rhombohedral Pr₄GaSe₃ (space group R3̄m, no. 166)
functional: DFT-r2SCAN
bulk modulus: 68 GPa

Zr9Co7In14 (space group Fm-3m)
functional: r2SCAN+DMFT at 600 K with a fixed double counting
daylight transmittance of a metal's 10 nm film by DMFT: 16 %
paramagnet's gap in DMFT's optics: 0.0 eV
weight of the conductivity under 0.5 eV by DMFT, as a share of the bands': 111 %
absorption coefficient at 5000 nm by DMFT: 20.1 per μm
reflectance at 5000 nm by DMFT: 78 %
solar absorptance of a flat surface by DMFT: 42 %

cubic Li₂Ni₃F₈ (space group P4₃32, no. 212)
functional: DFT-r2SCAN
density: 3.91 g/cm³
energy above competing phases: 39 meV/atom
cohesive energy: 4.36 eV/atom

orthorhombic ZrMnAl (space group Amm2, no. 38)
functional: r2SCAN+rVV10
remark: the magnetic order is undecided
net moment: 0.38 μB/atom

CuAl2-type Ta2Ni (space group I4/mcm), wavelength: 633, thickness: 10
functional: r2SCAN, for the best-conducting or the mean polarisation
remark: above a zero of ε1 at 1.19 eV that is too damped to count
energy of the lowest plasmon for the best-conducting or the mean polarisation: 9.02 eV

monoclinic strontium monoaluminate(001) (space group C2, no. 5)
functional: r2SCAN+rVV10
surface energy: 1.45 J/m2

tetragonal HfZrSb(110) (space group P4/nmm, no. 129)
functional: DFT-r2SCAN
surface energy: 1.39 J/m2

hexagonal YAgO₂ (space group P6₃/mmc, no. 194)
functional: DFT-r2SCAN
net moment: 0.00 μB/atom

Al4C2SeS (space group P3m1)
functional: DFT-HSE06
computed least direct gap: 3.99 eV

monoclinic KTaOBr₄ (space group C2, no. 5)
functional: r2SCAN with independent particles and HSE06's gap, at long wavelengths
long-wave birefringence by independent particles: 0.141
long-wave refractive index by independent particles: 2.00

monoclinic Mn₂VO₅ (space group C2/c, no. 15)
functional: r2SCAN+U
energy of formation: -2.20 eV/atom

trigonal La₄Pt₂I₃(0001) (space group P3̄m1, no. 164)
functional: r2SCAN+rVV10
work function: 4.56 eV

orthorhombic Ti₃VC₄ (space group Cmmm, no. 65)
functional: DFT-r2SCAN
phonon-limited resistivity at 300 K along the best direction in r2SCAN: 21.63 μΩ cm
ratio of the highest to the lowest resistivity by direction in r2SCAN: 1.29
phonon-limited resistivity at 77 K by Ziman's formula in r2SCAN: 1.81 μΩ cm
rise of the phonon-limited resistivity with temperature at 300 K in r2SCAN: 0.469 % per K
Drude lifetime of the electrons at 300 K in r2SCAN: 9.1 fs
plasma energy in r2SCAN: 4.65 eV

rhombohedral HgZnSeS (space group R3m, no. 160)
functional: strained cells' levels (r2SCAN, without spin-orbit coupling)
holes' deformation potential: 2.9 eV

monoclinic lanthanum magnesium titanate (space group P2₁/c, no. 14)
functional: r2SCAN+U
shear modulus: 91 GPa
Young's modulus: 228 GPa

monoclinic Pd₆Ag₃Te (space group C2/m, no. 12), temperature: 300
functional: Boltzmann equation in r2SCAN
mean width of the phonons, as a share of their frequency, at 300 K by the Boltzmann equation in r2SCAN: 7.03 %
share of the lattice thermal conductivity that is tunnelling between modes at 300 K by the Boltzmann equation in r2SCAN: 33.57 %